Calculated properties

Al4 Nb1 Rh1 Ti2 [Pmmm] by DFT (PBEsol) => bulk modulus 146 GPa